IrRhCoCu (P3m1), spins tetrahedral
functional: LDA
calculated electronic band gap: 0.00 eV

ScZrFeGe2 (#12)
functional: HSE06
calculated electronic band gap: 0.00 eV

Hg3BeS4 (R3m)
functional: PBEsol
remark: doubtful: the gap is so narrow that the bands may be crossed or inverted
calculated electronic band gap: 0.02 eV

TiCl2 (Fmm2), -0.5% biaxial strain in the (010) plane
functional: DD-RSH-CAM
calculated electronic band gap: 1.24 eV

NbS2 (#136)
functional: AM05
calculated electronic band gap: 0.00 eV
experiment: NbS2 (2H, P63/mmc): band gap = 0 eV (a metal, no gap)

Sr4Hg3Ga (Pmm2)
functional: r2SCAN+SOC
calculated electronic band gap: 0.00 eV

Na2O (#194)
functional: PBEsol+D3(BJ)
calculated electronic band gap: 0.40 eV

Ti6N6TeS2 (#162), in the Zr6N6TeS2 lattice
functional: HSEsol
calculated electronic band gap: 0.00 eV

BaSrTiS4 (I4mm)
functional: TASK
calculated electronic band gap: 0.30 eV

PdCoNi2Ge2 (#187)
functional: HSE06
calculated electronic band gap: 0.00 eV

MnNbZn6 (#123)
functional: HSE12s
calculated electronic band gap: 0.00 eV

ordered AgAl0.5Ga0.5STe (#5)
functional: TASK
calculated electronic band gap: 2.09 eV

Si3N (Cmmm), at 4.5 GPa
functional: HSEsol
calculated electronic band gap: 0.00 eV

Cd3In (#221), under biaxial strain of +0.8% in the (001) plane
functional: PBEsol+D3(BJ)
calculated electronic band gap: 0.00 eV

La2Ni2O7 (#227)
functional: HSE06
calculated electronic band gap: 1.40 eV

LaGaO3 (#74)
functional: HSE06
calculated electronic band gap: 5.22 eV
experiment: LaGaO3 (orthorhombic perovskite, Pnma): band gap = 4.4 eV

Zr2TiCo2Si3 (#36)
functional: HISS
calculated electronic band gap: 0.00 eV

Ga6As3P2Sb (#8), uniaxial ε_[001] = +3%, ε⊥ = 0
functional: LC-ωPBE
calculated electronic band gap: 4.92 eV

BaSrCa2Bi2O (#107)
functional: DD-RSH-CAM
calculated electronic band gap: 1.06 eV

MgY2Zn2Cd2 (#2), ordered P-1 structure with 29% unlike-atom pairs
functional: HSE03
calculated electronic band gap: 0.00 eV

Ni2AuZn (P4/mmm)
functional: HISS
remark: doubtful: the cell isn't fully relaxed
calculated electronic band gap: 0.00 eV

AgH2OCl (#51), under biaxial strain of +2% in the (001) plane
functional: DD-r2SCANH
calculated electronic band gap: 4.35 eV

CaPdS2O (#63), in the SrPdS2O lattice
functional: PBEsol
calculated electronic band gap: 0.00 eV

TiGeSe4O12 (#2)
functional: PBEsol
calculated electronic band gap: 2.89 eV